Computed values

compound, symmetry, system, theory, d_NN(Bi–N) at q = +2 [angstrom], magnitude of the Bi displacement from its lattice site for defect charge +2 [angstrom], d_NN(Bi–N) at q = +1 [angstrom], magnitude of the Bi displacement from its lattice site for defect charge +1 [angstrom], d_NN(Bi–N) at q = 0 [angstrom], magnitude of the Bi displacement from its lattice site for defect charge 0 [angstrom]
monoclinic Al7BN8, No. 8, "Bi on the B site, an ordered alloy", r2SCAN, 2.11, 0.09, 2.20, 0.11, 2.28, 0.12